{"formula": "amorphous HfO2 with 6.7 OH per nm²", "case": "reaction CoCp(CO)2 → Co(C5H5)(CO)* + CO (CoCp(CO)2 = dicarbonyl(cyclopentadienyl)cobalt), 1.19 nm² cell", "xc": "optB88-vdW//r²SCAN+rVV10", "remark": "r2SCAN+rVV10 missed its lab check on barriers; a higher saddle may lie on the way; one patch of a glass that a learned potential made; other bonds change too; the saddle may be that of another motion", "E_TS − E_IS, with the adsorbed state as initial state (IS) [eV]": 1.59, "energy of the transition state with respect to the separated reactants [eV]": 0.56}
{"formula": "β-Si3N4(0001) terminated with 6.0 Cl/nm² and 6.0 NH/nm²", "case": "reaction MoF6 → MoF5(Cl)* + F* (in which the surface's Si-Cl bond parts, with what it took from the surface in brackets), 1.50 nm² cell", "xc": "r²SCAN+rVV10", "remark": "this method missed its lab check on barriers", "E_TS − E_IS, with the adsorbed state as initial state (IS) [eV]": 1.69, "energy of the transition state with respect to the separated reactants [eV]": 1.43}
{"formula": "bare Co(0001)", "case": "reaction CCTBA → C12H9Co2O6* + H* (by C-H scission; CCTBA = dicobalt hexacarbonyl tert-butylacetylene), 1.47 nm² cell", "xc": "RPBE//r²SCAN+rVV10", "remark": "r2SCAN+rVV10 missed its lab check on barriers", "E_TS − E_IS, with the adsorbed state as initial state (IS) [eV]": 0.36, "energy of the transition state with respect to the separated reactants [eV]": -0.28}
{"formula": "pristine W(110)", "case": "reaction Hf(MeCp)2Me2 → Hf(MeCp)Me2* + MeCp* (Hf(MeCp)2Me2 = dimethylbis(methylcyclopentadienyl)hafnium) at a full inhibitor layer of acetic acid (bound by AcOH → C2H3O2* + ½ H2; 7.4 per nm²), 1.48 nm² cell", "xc": "optB88-vdW//r²SCAN+rVV10", "remark": "not checked against measurements; a surface atom is drawn up, over an unknown barrier; from a constrained structure, not a true saddle; its electronic state is in doubt; the inhibitors move aside, over an unknown barrier", "E_TS − E_IS, with the adsorbed state as initial state (IS) [eV]": 9.49}
{"formula": "clean (100) surface of TiN", "case": "reaction Ru(EtCp)(NC4H4) → C11H12NRu* + H* (by C-H scission, on the surface's metal atoms; Ru(EtCp)(NC4H4) = (ethylcyclopentadienyl)(pyrrolyl)ruthenium), 1.16 nm² cell", "xc": "optB88-vdW//r²SCAN+rVV10", "remark": "r2SCAN+rVV10 missed its lab check on barriers; a lower, reacted state exists; a structure isn't fully relaxed", "E_TS − E_IS, with the adsorbed state as initial state (IS) [eV]": 1.08}
{"formula": "bare Ru(10-10)", "case": "reaction [C6H6N]* + MoCl5 → Cl* + [C6H6N]MoCl4* at a full inhibitor layer of aniline (bound by aniline → C6H6N* + ½ H2; 3.3 per nm²), 0.92 nm² cell", "xc": "optB88-vdW//r²SCAN+rVV10", "remark": "not checked against measurements; its electronic state is in doubt; r2SCAN+rVV10's magnetism here may be an artefact; the adsorbed precursor is ionized, so this holds only at about one per cell", "E_TS − E_IS, with the adsorbed state as initial state (IS) [eV]": 0.62}
{"formula": "pristine Pt(111)", "case": "reaction C2H3O2* → CH3* + CO2 at a full inhibitor layer of acetic acid (bound by AcOH → C2H3O2* + ½ H2; 7.2 per nm²), 1.67 nm² cell", "xc": "r²SCAN+rVV10", "remark": "this method missed its lab check on layers' densities and losses; a higher saddle may lie on the way", "energy barrier [eV]": 2.53}
{"formula": "amorphous TiO2 with 4.1 OH per nm², carrying the product of O-H* + Mo(MeCp)(CO)2(NO) → O-Mo(CO)2(NO)* + MeCpH", "case": "reaction Mo(CO)2(NO)* + H2 → MoH(CO)2(NO)* + H* (with that H on an atom that held the fragment), 1.46 nm² cell", "xc": "optB88-vdW//r²SCAN+rVV10", "remark": "not checked against measurements; one patch of a glass that a learned potential made", "E_TS − E_IS, with the adsorbed state as initial state (IS) [eV]": 1.03, "energy of the transition state with respect to the separated reactants [eV]": 0.69, "reaction energy before product desorption, relative to the separated reactants [eV]": -0.20}
{"formula": "Ge(100)-(2×1), with one H on each dimer atom", "case": "reaction Ge-H* + SiCl4 → Ge-SiCl3* + HCl, 1.28 nm² cell", "xc": "optB88-vdW//r²SCAN+rVV10", "remark": "r2SCAN+rVV10 missed its lab check on barriers", "E_TS − E_IS, with the adsorbed state as initial state (IS) [eV]": 1.59, "energy of the transition state with respect to the separated reactants [eV]": 1.17}
{"formula": "dried amorphous SiO2 surface exposing strained Si sites (free OH density 1.4 nm⁻²)", "case": "reaction O-H* + Hf(MeCp)2Me(OMe) → O-Hf(MeCp)2(OMe)* + CH4 (Hf(MeCp)2Me(OMe) = methoxo(methyl)bis(methylcyclopentadienyl)hafnium), 1.45 nm² cell", "xc": "optB88-vdW//r²SCAN+rVV10", "remark": "r2SCAN+rVV10 missed its lab check on barriers; one patch of a glass that a learned potential made; the slab has a lower form", "E_TS − E_IS, with the adsorbed state as initial state (IS) [eV]": 1.63, "energy of the transition state with respect to the separated reactants [eV]": -0.64}
{"formula": "pristine Cu(100)", "case": "reaction Ru(EtCp)2 → C14H17Ru* + H* (by C-H scission; Ru(EtCp)2 = bis(ethylcyclopentadienyl)ruthenium), 1.01 nm² cell", "xc": "optB88-vdW//r²SCAN+rVV10", "remark": "r2SCAN+rVV10 missed its lab check on barriers; crowded by its periodic images", "E_TS − E_IS, with the adsorbed state as initial state (IS) [eV]": 1.17}
{"formula": "amorphous MoO3 with 4.1 OH per nm² (a model of molybdenum's native oxide)", "case": "reaction Hf(MeCp)2Me2 → HfC13H17* + CH3* (Hf(MeCp)2Me2 = dimethylbis(methylcyclopentadienyl)hafnium), 1.46 nm² cell", "xc": "HSE06-D3(BJ)//r²SCAN+rVV10", "remark": "r2SCAN+rVV10 missed its lab check on barriers; a higher saddle may lie on the way; a spin crossing wasn't calculated; its electronic state is in doubt; one patch of a glass that a learned potential made; the path was followed in a higher electronic state", "E_TS − E_IS, with the adsorbed state as initial state (IS) [eV]": 0.43, "energy of the transition state with respect to the separated reactants [eV]": -0.52}
{"formula": "OH-functionalized 4H-SiC(0001) with one group on each top-layer Si atom", "case": "reaction O-H* + Ru(PhEt)(Et-chd) → O-Ru(Et-chd)(PhEt·H)* (Ru(PhEt)(Et-chd) = (1-ethyl-1,4-cyclohexadiene)(ethylbenzene)ruthenium), 0.98 nm² cell", "xc": "optB88-vdW//r²SCAN+rVV10", "remark": "r2SCAN+rVV10 missed its lab check on barriers; a lower path may exist; crowded by its periodic images; on the hexagonally stacked one of this polytype's two terraces", "E_TS − E_IS, with the adsorbed state as initial state (IS) [eV]": 2.18, "energy of the transition state with respect to the separated reactants [eV]": 1.03}
{"formula": "amorphous Si2N2O (1.7 NH2/nm², 3.4 OH/nm², 3.4 NH/nm²)", "case": "reaction N-H* + RuCp2 → N-Ru(C5H5)* + CpH (RuCp2 = bis(cyclopentadienyl)ruthenium), 1.18 nm² cell", "xc": "ωB97M-V//r²SCAN+rVV10", "remark": "r2SCAN+rVV10 missed its lab check on barriers; its edge-sharing tetrahedra may be unusually reactive; one patch of a glass that a learned potential made; the slab has a lower form", "E_TS − E_IS, with the adsorbed state as initial state (IS) [eV]": 2.83, "energy of the transition state with respect to the separated reactants [eV]": 1.96}
{"formula": "pristine Rh(111)", "case": "reaction MoO2Cl2 → MoOCl2* + O*, 0.99 nm² cell", "xc": "rev-vdW-DF2//r²SCAN+rVV10", "remark": "r2SCAN+rVV10 missed its lab check on barriers; its electronic state is in doubt; r2SCAN+rVV10's magnetism here may be an artefact", "E_TS − E_IS, with the adsorbed state as initial state (IS) [eV]": 0.73, "energy of the transition state with respect to the separated reactants [eV]": -1.08}
{"formula": "wurtzite CoO(0001) with 5.7 bridging OH per nm² (a model of cobalt's native oxide)", "case": "reaction O-H* + SiMe2(NMe2)2 → O-SiMe2(NMe2)* + HNMe2 (SiMe2(NMe2)2 = bis(dimethylamino)dimethylsilane), 1.40 nm² cell", "xc": "rev-vdW-DF2//r²SCAN+rVV10", "remark": "r2SCAN+rVV10 missed its lab check on barriers; a lower path may exist; includes a rearrangement of the surface; this method nearly closes the oxide's gap", "E_TS − E_IS, with the adsorbed state as initial state (IS) [eV]": 0.77}
{"formula": "hydroxylated monoclinic ZrO2(-111) facet bearing 4.5 bridging OH groups per square nanometer", "case": "reaction O-H* + Ru(acac)3 → O-Ru(acac)2* + Hacac (Ru(acac)3 = tris(acetylacetonato)ruthenium), 1.33 nm² cell", "xc": "r²SCAN+rVV10", "remark": "this method missed its lab check on barriers; a lower, reacted state exists; crowded by its periodic images", "E_TS − E_IS, with the adsorbed state as initial state (IS) [eV]": 0.85}
{"formula": "Si0.5Ge0.5(100) with Si–Ge dimers each carrying OH on the Si and H on the Ge, the OH alternating sides along the row", "case": "reaction Ge-H* + Ru(tmm)(CO)3 → Ge-Ru(CO)3(tmm·H)* (Ru(tmm)(CO)3 = tricarbonyl(trimethylenemethane)ruthenium), 1.22 nm² cell", "xc": "optB88-vdW//r²SCAN+rVV10", "remark": "r2SCAN+rVV10 missed its lab check on barriers; one random arrangement of the alloy", "E_TS − E_IS, with the adsorbed state as initial state (IS) [eV]": 1.61, "energy of the transition state with respect to the separated reactants [eV]": 0.87}
{"formula": "amorphous Al2O3 with 7.2 OH per nm², carrying the product of O-H* + CoCp2 → O-Co(C5H5)* + CpH", "case": "reaction Co(C5H5)* + H2 → CoH(C5H5)* + H* (with that H on an atom that held the fragment), 1.11 nm² cell", "xc": "rev-vdW-DF2//r²SCAN+rVV10", "remark": "not checked against measurements; includes a rearrangement of the surface; one patch of a glass that a learned potential made; the precursor's own reaction is doubtful; the reference surface isn't in its lowest form; the slab has a lower form", "E_TS − E_IS, with the adsorbed state as initial state (IS) [eV]": 0.37}
{"formula": "bare C54-TiSi2(001)", "case": "reaction HfCp(OMe)3 → C8H13HfO3* + H* (by C-H scission; HfCp(OMe)3 = (cyclopentadienyl)trimethoxohafnium), 1.57 nm² cell", "xc": "rev-vdW-DF2//r²SCAN+rVV10", "remark": "r2SCAN+rVV10 missed its lab check on barriers; other bonds change too; the slab has a lower form", "E_TS − E_IS, with the adsorbed state as initial state (IS) [eV]": 0.91, "energy of the transition state with respect to the separated reactants [eV]": -2.36}
{"formula": "AlN(0001), with NH2 on three in four of the top Al atoms and NH3 on the rest, carrying the product of N-H* + Ru(EtCp)(dmpd) → N-Ru(EtCp)* + Hdmpd", "case": "reaction Ru(EtCp)* + H2 → RuH* + EtCpH, 1.00 nm² cell", "xc": "rev-vdW-DF2//r²SCAN+rVV10", "remark": "not checked against measurements; a lower path may exist; a structure isn't fully relaxed; the polar slab has an unscreened field; the precursor's own reaction is doubtful; the saddle covers only part of the step; the saddle may be that of another motion", "E_TS − E_IS, with the adsorbed state as initial state (IS) [eV]": 2.09, "energy of the transition state with respect to the separated reactants [eV]": 1.96}
{"formula": "Mo(110), with half a layer of O in threefold hollows (2×1)", "case": "reaction Ru(tmm)(CO)3 → Ru(CO)3* + tmm* (Ru(tmm)(CO)3 = tricarbonyl(trimethylenemethane)ruthenium), 1.12 nm² cell", "xc": "rev-vdW-DF2//r²SCAN+rVV10", "remark": "r2SCAN+rVV10 missed its lab check on barriers; a lower, reacted state exists; crowded by its periodic images", "E_TS − E_IS, with the adsorbed state as initial state (IS) [eV]": 0.48}
{"formula": "distorted bare cubic TaN(100) surface", "case": "reaction Hacac → acac* + H* (by O-H scission, with the H going to the surface's N; Hacac = acetylacetone (enol)), 1.54 nm² cell", "xc": "RPBE//r²SCAN+rVV10", "remark": "r2SCAN+rVV10 missed its lab check on barriers; a lower path may exist; a structure isn't fully relaxed; its electronic state is in doubt; the ideal slab's distortion is peculiar to this cell", "E_TS − E_IS, with the adsorbed state as initial state (IS) [eV]": 1.29, "energy of the transition state with respect to the separated reactants [eV]": 0.14}
{"formula": "amorphous WO3 slab with a surface OH density of 4.1 per nm², modeling the native oxide on tungsten", "case": "reaction C2H5O* + H2 → EtOH + H* at a full inhibitor layer of ethanol (bound by EtOH + OH* → C2H5O* + H2O; 3.4 per nm²), 1.46 nm² cell", "xc": "ωB97M-V//r²SCAN+rVV10", "remark": "r2SCAN+rVV10 missed its lab check on layers' densities and losses; one patch of a glass that a learned potential made", "E_TS − E_IS, with the adsorbed state as initial state (IS) [eV]": 2.14, "energy of the transition state with respect to the separated reactants [eV]": 2.03, "reaction energy before product desorption, relative to the separated reactants [eV]": 0.90, "reaction energy from the separated reactants to the separated products [eV]": 0.95, "byproduct desorption energy, E_des [eV]": 0.04}
{"formula": "Si(110) at 1 ML H coverage (one H on every top-layer Si)", "case": "reaction Si-H* + MoOCl4 → Si-(MoOCl4·H)*, 1.25 nm² cell", "xc": "rev-vdW-DF2//r²SCAN+rVV10", "remark": "r2SCAN+rVV10 missed its lab check on barriers; an electron probably moves on adsorption; the path was followed in a higher electronic state", "E_TS − E_IS, with the adsorbed state as initial state (IS) [eV]": 1.12}
{"formula": "hydroxylated rutile SnO2(110), with 4.7 terminal OH and 4.7 bridging OH per nm²", "case": "reaction O-H* + Ru(dmbd)(CO)3 → O-Ru(CO)3(dmbd·H)* (Ru(dmbd)(CO)3 = tricarbonyl(2,3-dimethylbutadiene)ruthenium), 1.29 nm² cell", "xc": "rev-vdW-DF2//r²SCAN+rVV10", "remark": "r2SCAN+rVV10 missed its lab check on barriers; other bonds change too; sensitive to the slab's thickness; the saddle may be that of another motion", "E_TS − E_IS, with the adsorbed state as initial state (IS) [eV]": 1.16, "energy of the transition state with respect to the separated reactants [eV]": 0.63}
{"formula": "disordered RuO2 layer on Ru(0001), with 3.8 OH per nm² (a model of ruthenium's native oxide), carrying the product of O-H* + Mo(NMe2)4 → O-Mo(NMe2)3* + HNMe2", "case": "reaction Mo(NMe2)3* + H2 → MoH(NMe2)2* + HNMe2, 1.57 nm² cell", "xc": "r²SCAN+rVV10", "remark": "not checked against measurements; one patch of a glass that a learned potential made; the precursor's own reaction is doubtful", "E_TS − E_IS, with the adsorbed state as initial state (IS) [eV]": 1.79, "energy of the transition state with respect to the separated reactants [eV]": 1.70, "reaction energy before product desorption, relative to the separated reactants [eV]": 0.15, "reaction energy from the separated reactants to the separated products [eV]": 1.06, "byproduct desorption energy, E_des [eV]": 0.91}